Simulation summary

## Ag₃Ni₂Y₃ (space group P6̄2m)
HSE results
calculated Eg: 0.00 eV

## Au8Ge (space group I4/mmm)
r²SCAN results
enthalpy of formation: 0.07 eV/atom

## Cs2AuH5 (space group I4mm), -2% biaxial strain in the (001) plane
r²SCAN results
calculated Eg (direct): 1.604 eV

## Al₃AsGaSb₃ (space group P3m1), +2% biaxial strain in the (10-10) plane, other dimensions held
r2SCAN-L results
remark: doubtful: the k-mesh, or the interpolation on it, may be too coarse
DOS within ~0.2 eV of EF: 0.027 states/eV per atom